TaWMoRh [P4mm] | PBEsol (remark: without LO-TO splitting) | highest optical phonon frequency at Γ 246 1/cm
CsKRbIrH6 [F-43m] | r²SCAN (remark: without LO-TO splitting) | highest optical phonon frequency at Γ 2070 1/cm
TaB4 [P6_3/mmc] | PBEsol (remark: without LO-TO splitting) | highest optical phonon frequency at Γ 937 1/cm
Fe3Pt3Sb2As [P-6] | PET-OMat-S (machine-learned potential) (remark: without LO-TO splitting) | highest optical phonon frequency at Γ 240 1/cm